DFT results

When reacted HCHO (turned into CH3O (with H from the slab, on Si)) on H-terminated Si0.5Ge0.5(100)-(2×1) (one H per dimer atom) (surface coverage 0.82 nm⁻²) is calculated with r2SCAN on r2SCAN+rVV10 geometries (remark: one random arrangement of the alloy; other products may be lower), the adsorption-induced vacuum level shift ΔE_vac (relative to the surface without adsorbate) is -0.03 eV.

We ran HSE06 on a P_Si center in sinoite (disilicon dinitride oxide) (μ_tot(q = -1) = 0 μB, μ_tot(q = -2) = 1 μB) (remark: it has rearranged away from the named sites; one charge is never the lowest (negative U); such energies were too low in their lab check) and found that its vertical optical ionization energy, electron to the conduction band, initial charge state -2 is 2.71 eV and its vertical luminescence energy for valence-band hole capture, initial defect charge -2 is 3.88 eV.

When an O_C-Be_C pair in cubic diamond (carbon) (charge +1, spin 1/2, about Cs symmetry, nucleus: C with 4 C at 1.50 to 1.55 Å, 1.5 Å from the atom with the most spin) is calculated with HSE06, the ¹³C hyperfine A-tensor eigenvalue closest to zero is -6.66 MHz, the ¹³C hyperfine tensor eigenvalue with the second-largest absolute value is -12.6 MHz, the principal ¹³C hyperfine coupling constant of largest magnitude is -13.6 MHz and the core contribution to A_iso(¹³C) is -0.53 MHz.

We ran rev-vdW-DF2//r2SCAN+rVV10 on the reaction O-H* + O-Ga(NMe2)2* → (O)2Ga(NMe2)* + HNMe2 (later ligand exchange; following O-H* + Ga(NMe2)3 → O-Ga(NMe2)2* + HNMe2; the grafted Ga is bonded to one O and one OH of the surface) on amorphous SiO2 with 4.1 OH per nm² (1.45 nm² cell) (remark: not checked against measurements; one patch of a glass that a learned potential made; the starting surface has a lower form) and found that its E(separated products) − E(initial state) is 2.08 eV, its reaction energy to separated products at the most favourable site found is 0.46 eV, its surface reaction energy before desorption of the gaseous product is -0.17 eV and its desorption energy of the gas-phase product is 2.24 eV.

We ran r2SCAN+rVV10 on antipolar orthorhombic (Pbca) ZrO2 with Si on 3.12% of the cation sites and Sn on 3.12% of the cation sites (stress-free, one quasi-random Zr30SiSnO64 cell) and found that its effective coordination number of oxygen is 3.3 and its mean bond length around O is 2.122 Å.

We ran r2SCAN on dissolved Nb in Ti5Si3 in P63/mcm (rich limits set by the pure elements or spontaneous vacancies, ignoring other compounds) (remark: not checked against measurements) and found that its equilibrium E_a for interstitial diffusion from the ground-state site, Ti-rich is 3.63 eV and its equilibrium E_a for interstitial diffusion from the ground-state site, Si-rich is 4.94 eV.

We ran r2SCAN on a P_O center in wurtzite zinc monoxide (charge 0, Cs symmetry, local vibrational mode: the 3rd highest of 3, in a phonon gap) (remark: may depend on the cell's size and k-points) and found that its fractional contribution of the defect's phosphorus atom to the kinetic energy of the mode is 0.54, its fractional contribution to the mode kinetic energy from a Zn neighbour 2.26 Å away from the P of the defect is 0.10, its mode KE fraction on one Zn at 2.25 Å from defect P (higher of 2 values) is 0.05, its mode KE fraction on one Zn at 2.25 Å from defect P (lower of 2 values) is 0.03 and its angle of the mode eigenvector to the crystallographic c axis at the defect's phosphorus atom is 21 °.

We ran r2SCAN ΔSCF on r2SCAN+rVV10 geometries on a Si atom (bonded to 4 H) of intact adsorbed SiH4 on AlN(0001), with three F for every four top Al atoms (coverage 1.00 per nm²) (remark: its lab check passed, but had no case like this; the slab has an unscreened polarization field; the slab's own field lowers the top's lines by roughly 0.55 eV against the substrate's; a bond of the surface opens) and found that its E_B(Si 2p3/2) (adsorbate-free surface E_vac = 0, calibrated to one experimental line) is 107.08 eV.